Q: What does GGA-PBEsol give for SrPtIn (Pnma)?
A: The electronic density of states near the Fermi level (within about 0.4 eV) is 0.514 states/eV per atom.

Q: What does GGA-PBEsol give for Li9Si2Ge (Immm)?
A: The density ρ is 1.813 g cm⁻³, the average nearest-neighbour interatomic distance is 2.655 angstrom, the unit-cell parameter a is 4.351 angstrom, the b-axis length is 6.173 angstrom, the lattice parameter c is 13.05 angstrom and the mean nearest-neighbour (NN) distance of silicon for a coordination number of 8 is 2.662 angstrom.

Task: estimate the r²SCAN+rVV10 result for a 2D slab of SnAt2 (P6_3mc) (2-layer).
Answer: effective mass of electrons 0.18 m0

Task: estimate the r²SCAN result for Fe4La4Si5Ge3 (Cm).
Answer: ΔEf -0.52 eV per atom

Task: estimate the r²SCAN result for PdCs2Se2 (Pbam).
Answer: average volume per atom 32.8 Å³/atom

Task: estimate the r²SCAN result for a neutral O vacancy (site 2 of 4) in CSiO4 (P21) (24-atom cell).
Answer: mean outward relaxation of the nearest neighbours around the defect -0.301 angstrom and maximum change in position of a host atom 0.514 angstrom

Q: What does GGA-PBEsol give for MgHf2C (R3m) (remark: without LO-TO splitting)?
A: The highest phonon wavenumber at q = 0 (without LO–TO splitting) is 611 cm^-1.

Q: What does SevenNet-0 (machine-learned potential) give for a neutral O vacancy (5-fold site) in Cd2SnO4 (Pbam) (28-atom cell, from the pure elements)?
A: The formation energy is 3.47 eV.

Task: estimate the HSE result for a (111) slab of Rh3Ir (Pm-3m) (t_film = 10.9 Å).
Answer: computed VBM–CBM gap 0.00 eV

Q: What does r²SCAN give for a (110) slab of TaSe4 (P4/mcc) (t_film = 12.5 Å)?
A: The average nearest-neighbour interatomic distance is 2.500 angstrom, the vertical distance between the film's topmost and bottommost nuclei is 12.22 angstrom and the shortest interatomic distance is 2.340 angstrom.

Task: estimate the HISS result for BaFe2H6 (P6/mmm).
Answer: maximum spin magnetic moment on a single atom 2.683 μ_B

Q: What does GGA-PBEsol give for Cd2MgCaBa2P2As2 (Cm)?
A: The bulk modulus B is 51 GPa.